Computed values

crystal, symmetry, method, remark, ΔEf [eV atom⁻¹], observed
BRu, P6₃/mmc, PET-OMat-S (machine-learned potential), -, -0.1, -
Al₃LaPt₄, R-3m, optB88-vdW, doubtful: it includes the strain energy of another functional's geometry, -1.1, -
NP₃Sr₄, Cm, DFT (r2SCAN), -, -0.9, -
Al₄N₂PSb, Pm, DFT-PBEsol, -, -0.7, -
Cu₂GaSe₄Tl, I-4, DFT (LDA), -, -0.3, -
Al₃N₇Sc₄, R-3m, DFT-PBEsol, -, -1.7, -
rhombohedral perovskite AlLaO₃, -, DFT (r2SCAN), -, -3.6, formation enthalpy -3588 kJ/mol for La2Al2O6 (298 K)
C₂N₄NbZr₅, Amm2, MACE-MPA-0 (machine-learned potential), -, -1.0, -
Ag₂InSe₆Sr₂Y, Cm, SevenNet-l3i5 (machine-learned potential), -, -1.2, -
MgSeSrTe, R3m, DFT (r2SCAN), -, -1.6, -
AgAt₄In, I-4, DFT (LDA), -, -0.4, -
Al₂CaPt, R3m, hybrid DFT (HSE06), doubtful: it includes the strain energy of another functional's geometry, -0.9, -
SSeSn₂Te₂, Pm, AM05, -, -0.2, -
Ag₂BiCl₆In, R3, DFT (LDA), doubtful: it includes the strain energy of another functional's geometry, -0.8, -
Y2CoCuC, P4/mmm, DFT-PBEsol, -, -0.3, -
AgO₄Se, P-1, DFT (r2SCAN), -, -0.5, -
AuBiTe₂, R-3m, DFT (r2SCAN), -, -0.1, -
Ca₂CoNPt, P4/mmm, DFT-PBEsol, -, -0.7, -
AlO₅SSbZn₂, P1, MACE-MPA-0+D3(BJ) (machine-learned potential), -, -1.7, -
Sr4ZnIn, P4/mmm, PET-MAD-S 1.6 (machine-learned potential), -, -0.3, -
AlGa₂N₃, Cmc2₁, PBEsol+D3, doubtful: it includes the strain energy of another functional's geometry, -1.1, -
S₅Te₃V₃Zr, P3m1, r²SCAN+D3(BJ), -, -1.0, -
CoLa₂MnSi₆, Amm2, DFT (r2SCAN), -, -0.5, -
AgCdCl₃, P-31m, r²SCAN-L, -, -1.0, -